Computed values

DFT (PBEsol) run on Ta3Mo (space group P2/m) finished: average DOS within approximately ±0.2 eV of the Fermi level = 1.027 states/eV per atom, mean Fermi speed = 4.684 10⁵ m/s, intraband plasma frequency ωp (isotropic average) = 7.256 eV, orientation-averaged ρλ product = 5.849 10⁻¹⁶ Ω m²
DFT (PBEsol) run on ordered Cd₀.₂₅Hg₀.₂₅Zn₀.₅S (space group Cm, no. 8), ε = +1.5% along [010], all other strain components zero finished: calculated bandgap = 0.91 eV
r²SCAN+D3(BJ)-ATM run on AgLi₄Cl₅ (space group R3̄m, no. 166) finished: electron effective mass m* = 0.77 m_e
DFT (PBEsol) run on ScAg₂BO₄ (space group I4̄, no. 82) finished: mean atomic volume = 11.9 A^3/atom
r²SCAN+D3(BJ)-ATM run on CsClF₆ (space group R3̄, no. 148), (0001) biaxial strain, ε = +1.6% (remark: without LO-TO splitting) finished: highest phonon wavenumber at q = 0 (without LO–TO splitting) = 579 cm^-1
AM05 run on Zn₂PdTa₂Zr (space group I4mm, no. 107) (remark: doubtful: it includes the strain energy of another functional's geometry) finished: formation energy referenced to the P4/mmm phases of Zr₃PdZn₂ and Ta₃PdZn₂ = 21.00 meV per atom
PET-OMat-S (machine-learned potential) run on L12 PtNi3 (space group Pm-3m), +1.5% biaxial strain in the (001) plane finished: total energy per atom referenced to zero strain = 4.079 meV per atom, average in-plane stress (tensile positive) = 3.479 GPa
SevenNet-0 (machine-learned potential) run on ordered PbCdS₁.₅Te₀.₅ (space group Pm, no. 6) finished: GH = 6.90 GPa, VRH-averaged elastic modulus E = 19.28 GPa, Poisson's ratio (Voigt–Reuss–Hill average) = 0.396, polycrystalline longitudinal sound velocity = 2.663 km/s, vt (polycrystal) = 1.104 km/s, Debye temperature derived from elastic moduli = 117.6 K
vdW-DF2 run on SrMg2Se3 (space group Immm) finished: mean atomic volume = 26.2 A^3/atom
BEEF-vdW run on Ru₂TaMg (space group Fm3̄m, no. 225) finished: mean atomic volume = 15.5 A^3/atom
r²SCAN+D4 run on In₂O₃ (space group R3̄, no. 148), applied [112̄0]–[11̄00] shear of +2.25% finished: calculated min. direct gap = 1.800 eV; vs measured: unstrained In2O3 (cubic bixbyite, Ia-3): optical gap 3.75 eV
DFT (PBEsol) run on GaCsSbH (space group P3m1, no. 156) finished: directionally averaged hole effective mass (harmonic mean) = 0.104 m_e, GH = 17.00 GPa, VRH-averaged elastic modulus E = 42.32 GPa, single-crystal elastic constant C11 = 67.27 GPa, single-crystal elastic constant C12 = 19.22 GPa
DFT (PBEsol) run on Hf2Zn (space group I4/mmm) finished: electron-phonon resistivity at 300 K = 32.0 uOhm cm
DFT (PBEsol) run on ordered In₀.₆Al₀.₄P₀.₄As₀.₆ (space group Imm2, no. 44) finished: formation energy from the elements = -0.29 eV atom⁻¹
RS-DDH run on BaTiO3 (space group Amm2), +1.5% shear strain between [010] and [001] finished: calculated min. direct gap = 4.408 eV; vs measured: unstrained BaTiO3 (tetragonal, P4mm): smallest direct gap 3.13 eV (single crystal, 298 K, from k^2 extrapolation, optical absorption edge)
MACE-MPA-0 (machine-learned potential) run on YSrO₄ (space group Cm, no. 8) finished: lowest q = 0 optical phonon frequency ν_opt (minus sign if imaginary) = 98.95 cm^-1
DFT (PBEsol) run on Ruddlesden-Popper ZrBa₂O₄, ε_biax = -4.5% in the (001) plane, all other strains zero finished: total energy per atom referenced to zero strain = 71.50 meV per atom, average in-plane stress (tensile positive) = -17.46 GPa
DFT (PBEsol) run on Tl₃PS₃ (space group R3m, no. 160) finished: formation energy from the elements = -0.33 eV atom⁻¹
PET-OMat-S (machine-learned potential) run on CuPN2 (space group I-42d), +2.25% uniaxial strain along [110] finished: total energy per atom referenced to zero strain = 3.257 meV per atom, uniaxial stress σ (positive in tension) = 4.681 GPa
WC run on Ru₂ZrSi (space group Fm3̄m, no. 225), -1% [001] uniaxial strain finished: calculated min. direct gap = 0.244 eV
DFT (r2SCAN) run on Zn₆MgSe₆Te (space group R3m, no. 160), in the MgCd₆Se₆Te lattice finished: calculated bandgap = 0.47 eV
PET-MAD-S 1.6 (machine-learned potential) run on ZnNa₂GeSe₄ (space group Pc, no. 7) finished: formation energy from the elements = -0.87 eV atom⁻¹
SG4 run on Ir₃Ca₂Si (space group R3̄m, no. 166) finished: average DOS within approximately ±0.2 eV of the Fermi level = 0.667 states/eV per atom
SCAN+rVV10 run on HfZrTiS6 (space group R3) finished: directionally averaged hole effective mass (harmonic mean) = 0.709 m_e